Simulation summary

[DFT (PBEsol)] La2Cu5Au in No. 38: density of states within about 0.4 eV of the Fermi energy = 0.560 states/eV per atom, highest zone-center phonon frequency of the computed cell = 200.7 1/cm, formation energy referenced to the P63/mmc phases of LaAu3 and LaCu3 = -8.161 meV atom⁻¹
[r2SCAN+rVV10] Pt3NiCuAl7 in Amm2, neutral Pt vacancy (next to 7 Al and 1 Ni), 24-atom cell: density of states within about 0.4 eV of the Fermi energy = 0.380 states/eV per atom
[DFT (PBEsol)] Y4FeGe8 in No. 25, silicon atom occupying a germanium lattice site (site 1 of 8), substituted fraction x = 1/16: density of states within about 0.4 eV of the Fermi energy = 0.560 states/eV per atom, spin polarization P close to the Fermi level = -8.75 %, total magnetic moment per cell = 1.59 μB, largest local spin magnetic moment μ_spin = 0.686 μB
[HSE06 hybrid DFT] PtPd6Ag in No. 123, neutral platinum-on-palladium antisite (next to 2 Ag, 8 Pd and 2 Pt), 32-atom host supercell: density of states within about 0.4 eV of the Fermi energy = 1.068 states/eV per atom
[BEEF-vdW] YOs3B2 in No. 191: density of states within about 0.4 eV of the Fermi energy = 0.609 states/eV per atom
[DFT (PBEsol)] RaPtBiO6 in No. 149, neutral platinum self-interstitial, 27-atom host supercell: density of states within about 0.4 eV of the Fermi energy = 0.592 states/eV per atom
[HSE06 hybrid DFT] Sn2Pt3S3Se7 in No. 156, neutral selenium monovacancy (site 4 of 7), 45-atom host supercell: density of states within about 0.4 eV of the Fermi energy = 0.159 states/eV per atom
[r2SCAN+SOC] WZnAl2 in No. 119: density of states within about 0.4 eV of the Fermi energy = 0.146 states/eV per atom
[r2SCAN meta-GGA] Ti2V2W3 in No. 166, neutral vanadium-on-tungsten antisite (8-fold site), 28-atom host supercell: density of states within about 0.4 eV of the Fermi energy = 1.313 states/eV per atom
[r2SCAN meta-GGA] W2GeSi3 in No. 11, neutral tungsten monovacancy (next to 2 Ge and 8 Si), 24-atom host supercell: density of states within about 0.4 eV of the Fermi energy = 0.140 states/eV per atom
[HSE12] MoFe3Ir12 in No. 123 (remark: not the ground state): density of states within about 0.4 eV of the Fermi energy = 0.440 states/eV per atom, spin polarization P close to the Fermi level = 16.15 %, largest local spin magnetic moment μ_spin = 3.795 μB
[MS-B86bl] Y3Pd12Ag in No. 123, neutral yttrium monovacancy (site 2 of 2), 32-atom host supercell: density of states within about 0.4 eV of the Fermi energy = 0.815 states/eV per atom